Pb₇Br₂F₁₂ (space group P6̄) was studied in r²SCAN, where its B equals 48.5 GPa.
Np2S3 (space group Pnma) was studied in r²SCAN, where its orbital-resolved DOS at EF for Np 6d (eV⁻¹ per Np atom) equals 0.015, its orbital-resolved DOS at EF for Np 5f (eV⁻¹ per Np atom) equals 0.061 and its orbital-resolved DOS at EF for S 3p (eV⁻¹ per S atom) equals 0.010.
PtCuAl4 (space group P4/mmm) was studied in r²SCAN, where its real part of the dielectric function at 633 nm equals -12 and its imaginary part of the dielectric function at 633 nm equals 4.7.
Within r²SCAN, Y₆FeAl₂ (space group P6̄2m) is found to have a resistivity × MFP, worst axis of 51.7 ×10⁻¹⁶ Ω m² and a spin polarization of the current of 12 %.
Pb₂O(OH)I (space group C2/m) was studied in r²SCAN+rVV10, where its electric field gradient Vzz at H equals 3.99 ×10²¹ V/m², its quadrupole asymmetry parameter for hydrogen equals 0.01, its magnitude of the H quadrupole coupling constant equals 0.276 MHz, its highest-frequency H NQR line equals 0.207 MHz, its electric field gradient Vzz at I equals 20.3 ×10²¹ V/m² and its quadrupole asymmetry parameter for iodine equals 0.89.
Pt₆InAl (space group P4/mmm) was studied in r²SCAN, where its C11 equals 301 GPa, its C12 equals 203 GPa, its C13 equals 191 GPa, its C33 equals 307 GPa, its C44 equals 93.6 GPa and its C66 equals 97.0 GPa.
Tl₂Hf(BO₃)₂ (space group R3̄m) was studied in r²SCAN+rVV10, where its electron effective mass in the ab plane equals 1.2 m_0 and its me* along c equals 0.95 m_0.
CaSn5Cl12 (space group C2/m) was studied in r²SCAN+rVV10, where its E_f equals -1.40 eV per atom.
SrIr₂SiAs (space group I4mm) was studied in r²SCAN, where its electric field gradient Vzz at Sr equals -3.30 ×10²¹ V/m², its quadrupole asymmetry parameter for strontium equals 0.00, its magnitude of the Sr quadrupole coupling constant equals 24.3 MHz, its highest-frequency Sr NQR line equals 4.06 MHz, its electric field gradient Vzz at Si equals 3.61 ×10²¹ V/m² and its quadrupole asymmetry parameter for silicon equals 0.00.
Within r²SCAN, Fe₃S₈ (space group R3̄) is found to have a compression modulus of 107 GPa.
CaCu₂Ga (space group R3̄m) was studied in r²SCAN, where its magnitude of the Cu quadrupole coupling constant equals 33.4 MHz, its highest-frequency Cu NQR line equals 16.7 MHz, its electric field gradient Vzz at Ga equals 10.1 ×10²¹ V/m², its quadrupole asymmetry parameter for gallium equals 0.00, its magnitude of the Ga quadrupole coupling constant equals 41.6 MHz and its highest-frequency Ga NQR line equals 20.8 MHz.
Within r²SCAN, KCe₂CuS₄ (space group Cmcm) is found to have a b-axis hole effective mass of 33 m_0.